DFT results

We ran DFT-PBEsol on CdIn (space group P4/mmm) and found that its direction-averaged CLTE (PBEsol, full QHA, T = 300 K) is 53.1 10⁻⁶/K and its fraction of the positive thermal expansion canceled by negative-Grüneisen modes at 300 K (PBEsol) is 0.0 %. We ran DFT-PBEsol on LuCoC2 (space group Amm2) and found that its direction-averaged CLTE (PBEsol, full QHA, T = 300 K) is 7.5 10⁻⁶/K and its fraction of the positive thermal expansion canceled by negative-Grüneisen modes at 300 K (PBEsol) is 0.0 %. We ran DFT-PBEsol on Ca3Zn6Ga5 (space group Immm) and found that its direction-averaged CLTE (PBEsol, full QHA, T = 300 K) is 24.1 10⁻⁶/K, its fraction of the positive thermal expansion canceled by negative-Grüneisen modes at 300 K (PBEsol) is 0.0 % and its PBEsol-calculated average linear TEC mismatch with a 21 × 10⁻⁶ K⁻¹ target at T = 300 K is 0.2 10⁻⁶/K. When Zr3Nb6Ge2C7 (space group R-3m) is calculated with DFT-PBEsol, the direction-averaged CLTE (PBEsol, full QHA, T = 300 K) is 6.3 10⁻⁶/K.